Simulation summary

orthorhombic Fe5Ge2 [Ibam, no. 72], +1% biaxial strain in the (001) plane / PBEsol+DMFT / calculated energy band gap 0.00 eV